Calculated properties

Q: What does r2SCAN give for a N vacancy defect neighboring S at the N position in cubic BN (F$\bar{4}$3m, #216) (remark: S_N–v_N(0) can rearrange into a lower defect; S_N–v_N can rearrange into a lower defect; v_N can rearrange into a lower defect)?
A: The binding energy (positive if they attract) (S_N(+1) + v_N(-1) → S_N–v_N(0)) is 2.25 eV.